* copper manganese chloride (CuMnCl4) (Cmmm): PBE (remark: doubtful: it relaxed to a cell whose proportions differ from the given one's by over 8%) total magnetic moment per atom 0.67 μ_B/atom
* CdHgSTe (P4/mmm), at 1.5 GPa: PBEsol theoretical band gap 0.00 eV
* Hg2ZnS2Se (Imm2): Stillinger-Weber (force field) (remark: without LO-TO splitting) highest Γ-point phonon frequency 418 cm⁻¹
* Cd2HgSTe2 (Imm2), +1.6% uniaxial strain along [001]: r2SCAN longest Te bond length in the first coordination shell 2.825 Å, strain averaged over the two transverse directions -0.636 %
* ordered HgCl0.5I0.5 (I4mm): rev-vdW-DF2 minimum optical phonon frequency ω_min at the Γ point (imaginary modes negative) 31.03 cm⁻¹
* platinum palladium silicide (PtPdSi2) (Pmn21): PBEsol volume 14.7 Å^3/atom
* strontium hafnium titanium oxide (Sr3Hf2TiO9) (P4/mmm): SCAN (remark: doubtful: it includes the strain energy of another functional's geometry) enthalpy of formation -3.66 eV per atom
* GaIn2P2As (P3m1): PBE theoretical smallest direct gap 0.147 eV
* ordered SnS1.5Se0.5, sheet: HSE06@PBE theoretical smallest direct gap 1.053 eV
* Li8S3O (Pm-3m), biaxially strained by +2.25% in the (001) plane: PBE hole effective mass (harmonic mean over directions) 0.792 mₑ, strain energy 4.631 meV/atom, average in-plane stress (tensile positive) 2.353 GPa
* CaPb3 (Pm-3m): AM05 enthalpy of formation -0.36 eV per atom
* WMoSe4 (Pmmn), -1% uniaxial strain along [010]: PBE+D3(BJ) minimum optical phonon frequency ω_min at the Γ point (imaginary modes negative) 29.99 cm⁻¹
* calcium aluminum tantalum oxide (Ca2AlTaO6) (P4/mmm): SevenNet-0 (machine-learned potential) volume 11.9 Å^3/atom
* tantalum niobium carbide (Ta2NbC3) (P-3m1), pressurized to 3 GPa: PW91 electronic density of states at the Fermi level N(EF) 0.286 states/eV per atom
* manganese nickel gold antimonide (Mn2NiAuSb2) (R3m): RPBE theoretical band gap 0.00 eV
* B3 zinc oxide, uniaxial strain ε = -3% along [111]: RPBE strain energy 4.766 meV/atom, σ (uniaxial, tension positive) -4.511 GPa